formula	symmetry	system	functional	remark	binding energy to the dislocation (positive = attractive) at a Fermi level 0.24 eV above the VBM [eV]	binding energy to the dislocation (positive = attractive) at a Fermi level 0.37 eV above the VBM [eV]
GaAs	F-43m	Au on Ga's site at the As core of the Lomer edge dislocation, Burgers vector 1/2⟨110⟩, line along ⟨110⟩, glide plane (001), core structure: 5/7 ring, one defect per 16.0 Å of line	r²SCAN	this method missed its lab check in Si; includes the potential of a charged line, which depends on the cell; the crystal between the cell's cores is strongly sheared	1.41	1.57